DFT results

crystal; space group; system; theory; result
ZnMg2O3; C2/m, #12; ε_biax = -2% in the (001) plane; PET-MAD-S 1.6+D3(BJ) (machine-learned potential); "E_strain 8.824 meV/atom; mean in-plane stress σ∥ (positive = tensile) -7.849 GPa"
Pt2Fe3; P4/mmm, #123; magnetic ordering: ferromagnetic; GGA-PBEsol; enthalpy of formation -0.13 eV/atom
SnGe; P-3m1, #164; -; GFN1-xTB (tight binding); bulk modulus B 55 GPa
In4YN5; I4/m, #87; -; PET-OMAD-S (machine-learned potential); bulk modulus B 159 GPa